DFT results

Formula; System; Functional; Remark; Result
SiO2(101) surface in the α-cristobalite phase with a silanol number of 4.9 OH/nm² (single silanols); etch step (*O)3SiH + HCl(g) → (*O)3SiCl + H2(g) (HCl replacing H), lateral cell size: 1.63 nm²; r2SCAN+rVV10; this method missed its lab check on barriers; "E(TS) − E(adsorbed reactants) 1.71 eV; ΔE‡ measured from the separated reactants 1.22 eV; reverse activation energy relative to the adsorbed products 2.24 eV"
H-passivated Si(100)-2×1 with each dimer atom bonded to one H; reaction SiH4 → SiH3* + H* (opening one of the surface's Si-Si bonds), 1.18 nm² periodic slab model; HSE06-D3(BJ)//r2SCAN+rVV10; r2SCAN+rVV10 missed its lab check on barriers; "ETS − EIS, with the adsorbed state as initial state (IS) 2.30 eV; transition-state energy referenced to the reactants at infinite separation 2.01 eV"
Si0.5Ge0.5(100)-(2×1) with one H per dimer atom; etch step (*Si)2(*SiH)GeH + HF(g) → (*Si)2GeHF + *SiH2 (HF breaking the Ge-Si dimer bond), bonded neighbors of one Ge in the initial state: H (1.54 Å), Si (2.40 Å), Si (2.41 Å), Si (2.44 Å), lateral cell area 1.22 nm²; ωB97M-V//r2SCAN+rVV10; "r2SCAN+rVV10 missed its lab check on barriers; one random arrangement of the alloy"; "forward activation barrier starting from the adsorbed reactant 1.75 eV; energy of the TS referenced to the separated reactants 1.61 eV; reverse activation energy 2.05 eV; overall barrier (largest rise from any state to a later one) 1.75 eV"
OH- and NH-terminated β-Si3N4(0001) (6.0 OH/nm², 6.0 NH/nm²); reaction O-H* + MoOF4 → O-MoOF3* + HF, 1.50 nm² periodic slab model; optB88-vdW//r2SCAN+rVV10; "r2SCAN+rVV10 missed its lab check on barriers; from a constrained structure, not a true saddle; includes a surface proton's move; the slab has a lower form"; ETS − EIS, with the adsorbed state as initial state (IS) 1.14 eV
TiN(111), with a full layer of O in the places of the next N, and H on one O in three, carrying the product of O-H* + MoO2Cl2 → O-MoO2Cl* + HCl; reaction MoO2Cl* + H2 → MoHO2* + HCl, 0.93 nm² cell; RPBE//r2SCAN+rVV10; "not checked against measurements; a structure isn't fully relaxed; includes a surface proton's move"; ETS − EIS, with the adsorbed state as initial state (IS) 1.53 eV
amorphous HfO2 with 6.7 OH groups per square nanometer; reaction O-H* + SiMe3(NMe2) → O-SiMe3* + HNMe2 (first ligand exchange), 1.19 nm² simulation cell; r2SCAN+rVV10; "this method missed its lab check on barriers; one patch of a glass that a learned potential made; the saddle covers only part of the step"; "surface reaction barrier from the adsorbed reactant, E_act 0.95 eV; apparent barrier referenced to separated reactants -0.17 eV; reverse activation energy from the adsorbed products 1.31 eV; overall barrier height, largest energy difference between any state and a later, higher one, counting desorption 0.95 eV"
amorphous Al2O3 surface bearing 7.2 OH groups per nm²; reaction Ru(tmm)(CO)3 → Ru(tmm)(CO)2* + CO (Ru(tmm)(CO)3 = tricarbonyl(trimethylenemethane)ruthenium), 1.11 nm² periodic slab model; r2SCAN+rVV10; "this method missed its lab check on barriers; a lower path may exist; one patch of a glass that a learned potential made; the slab has a lower form"; "ETS − EIS, with the adsorbed state as initial state (IS) 1.57 eV; transition-state energy referenced to the reactants at infinite separation 0.79 eV"
4H-SiC(11-20) with all other sites capped by H; "reaction NH2* → NH* + H* (decomposition of an adsorbed fragment; the group's H moves to a surface C atom that is bonded to its site) at two bonded surface atoms (Si-NH2 and bare C), 1.07 nm² simulation cell"; r2SCAN+rVV10; this method missed its lab check on barriers; "activation energy 2.23 eV; reverse activation energy 1.82 eV"